Calculated properties

Q: What does DFT-PBEsol give for InAs4Al2N7 (R3m) (on the lattice of InGa4Al2N7)?
A: The density of states within about 0.4 eV of the Fermi level is 0.285 states/eV per atom.